HSE06@PBE run on BaSrHfZrO6 in P2/m finished: theoretical direct band gap = 5.405 eV
PBE0@PBE run on ordered Ge₁.₅Si₁.₅N₄ in No. 146 finished: theoretical direct band gap = 5.434 eV